DFT results

- CH3CH2OH* decomposition to CH2CH2OH* and H* on the (110) face of molybdenum carrying 2.3 acetylacetonate groups per square nanometer, 1.75 nm² cell, acac: acetylacetonate: harmonic transition-state theory on RPBE//rev-vdW-DF2 (remark: the layer has a lower arrangement that the search missed) log10 of the reverse reaction rate per site in s⁻¹ at unit coverages and 300 °C 5.3
- elementary step AlH(CH3)2Cl* + * → AlH(CH3)2* + Cl* on NiAl(100) with Al termination: harmonic transition-state theory on rev-vdW-DF2 (remark: this method missed its lab check on barriers) log10 of the reverse reaction rate per site in s⁻¹ at unit coverages and 300 °C 8.3
- decomposition of surface-bound O3 to surface-bound O2 and O on Ir(211) already carrying 9.1 O adatoms per nm², 1.09 nm² surface supercell: harmonic transition-state theory on optB88-vdW//rev-vdW-DF2 (remark: the same calculation in rev-vdW-DF2 missed its lab check on clean surfaces' barriers; the layer rearranges into a higher form than its reference, and a lower one may exist; the layer has a lower arrangement that the search missed; the search may have missed a lower arrangement of the layer; no saddle, as the path falls straight to the products) log10 of the reverse reaction rate per site in s⁻¹ at unit coverages and 300 °C -9.7
- the reaction SiH4* + F* → SiH3* + HF* on Ru(0001) precovered with 11.8 F per nm², 1.02 nm² cell: harmonic transition-state theory on optB88-vdW//rev-vdW-DF2 (remark: the same calculation in rev-vdW-DF2 missed its lab check on clean surfaces' barriers; an adsorbed state may be short-lived; the barrier may be too high, as the path starts above the reactants' lowest state; only an estimate, as no saddle converged) log10 of the reverse reaction rate per site in s⁻¹ at unit coverages and 300 °C -8.9
- surface reaction RhCl(CO)2(ads) + AlH3(ads) → AlH3Cl(ads) + Rh(CO)2(ads) on Rh(111): harmonic transition-state theory on rev-vdW-DF2 (remark: this method missed its lab check on barriers; a ligand is bound by another atom than usual) log10 of the reverse reaction rate per site in s⁻¹ at unit coverages and 300 °C 0.0
- the reaction Al(CH3)3* → Al(CH3)2* + CH3* on Al-terminated RuAl(100) precovered with 11.2 CO per nm², 1.07 nm² cell: harmonic transition-state theory on RPBE//rev-vdW-DF2 (remark: the layer rearranges into a higher form than its reference, and a lower one may exist; an adsorbed state may be short-lived; the surface itself rearranges; the path may rise further; only an estimate, as no saddle converged) log10 of the reverse reaction rate per site in s⁻¹ at unit coverages and 300 °C -7.9
- decomposition of surface-bound SiH3Cl to surface-bound SiH3 and Cl on Si-terminated PtSi(011) (b < a < c) bearing an Pt precoverage of 17.7 per nm², 1.58 nm² surface supercell: harmonic transition-state theory on RPBE//rev-vdW-DF2 (remark: a bond is so stretched that an adsorbate may be little more than its pieces; the path may rise further; only an estimate, as no saddle converged; further bonds break past the saddle) log10 of the reverse reaction rate per site in s⁻¹ at unit coverages and 300 °C 2.3
- the reaction Ta(CH3O)4(NH2)* → Ta(CH3O)4(NH)* + H* on N-terminated ε-TaN(10-11): harmonic transition-state theory on r²SCAN+rVV10//rev-vdW-DF2 (remark: the same calculation in rev-vdW-DF2 missed its lab check on barriers) log10 of the reverse reaction rate per site in s⁻¹ at unit coverages and 300 °C -5.5
- CH3CHCH2(ads) → CH2CHCH2(ads) + H(ads) on Al/Cu-terminated θ-CuAl2(101): harmonic transition-state theory on RPBE//rev-vdW-DF2 (remark: the surface itself rearranges) log10 of the reverse reaction rate per site in s⁻¹ at unit coverages and 300 °C 8.7
- the reaction CHCHCCCH* → C2H2* + CHCC* on Co/Si-terminated CoSi2(110): harmonic transition-state theory on rev-vdW-DF2 (remark: this method missed its lab check on barriers) log10 of the reverse reaction rate per site in s⁻¹ at unit coverages and 300 °C 1.1
- reaction TiCp2* → Ti(cyclo[CCHCHCHCH])(Cp)* + H* on Si-terminated TiSi(210) (axes b < c < a): harmonic transition-state theory on optB88-vdW//rev-vdW-DF2 (remark: the same calculation in rev-vdW-DF2 missed its lab check on barriers; an adsorbate's ring lies on the surface, and has nearly left its metal) log10 of the reverse reaction rate per site in s⁻¹ at unit coverages and 300 °C 6.5
- formation of SiCl3* and Cl* from adsorbed SiCl4 on (010)-oriented ScSi with Sc/Si surface termination (Miller indices for c < a < b): harmonic transition-state theory on optB88-vdW//rev-vdW-DF2 (remark: the same calculation in rev-vdW-DF2 missed its lab check on barriers; it probably has a faster way to split; no saddle, as the path falls straight to the products; a reactant or product has no intact minimum) log10 of the reverse reaction rate per site in s⁻¹ at unit coverages and 300 °C -21.4
- *Mo(CO)5 → *Mo(CO)4 + *CO on β-Mo2N(001) (Mo/N-terminated): harmonic transition-state theory on optB88-vdW//rev-vdW-DF2 (remark: the same calculation in rev-vdW-DF2 missed its lab check on barriers; a bond is so stretched that an adsorbate may be little more than its pieces; a ligand is bound by another atom than usual; only an estimate, as no saddle converged) log10 of the reverse reaction rate per site in s⁻¹ at unit coverages and 300 °C 11.9
- Si3H8* splitting into SiH3SiH2* and SiH3* on the (111) facet of C54-TiSi2, Si-terminated, with 1.7 C6H6 per nm² preadsorbed, 1.82 nm² surface supercell: harmonic transition-state theory on r²SCAN+rVV10//rev-vdW-DF2 (remark: the same calculation in rev-vdW-DF2 missed its lab check on clean surfaces' barriers) log10 of the reverse reaction rate per site in s⁻¹ at unit coverages and 300 °C 1.7, log10 of the unblocked reaction probability per gas-surface encounter at 300 °C (no blocking by the layer) -5.9
- the reaction SiH2I2* → SiH2I* + I* on Co/Si-terminated CoSi(100) precovered with 0.6 iPr-dad per nm², 1.56 nm² cell, iPr-dad: 1,4-diisopropyl-1,4-diazabutadiene: harmonic transition-state theory on RPBE//rev-vdW-DF2 log10 of the reverse reaction rate per site in s⁻¹ at unit coverages and 300 °C 6.2, log10 of the unblocked reaction probability per gas-surface encounter at 300 °C (no blocking by the layer) 0.0
- reaction IrCp(CO)2* → Ir(cyclo[CCHCHCHCH])(CO)2* + H* on Al/Ir-terminated IrAl(110): harmonic transition-state theory on optB88-vdW//rev-vdW-DF2 (remark: the same calculation in rev-vdW-DF2 missed its lab check on barriers; an adsorbate's ring lies on the surface, and has nearly left its metal) log10 of the reverse reaction rate per site in s⁻¹ at unit coverages and 300 °C 2.5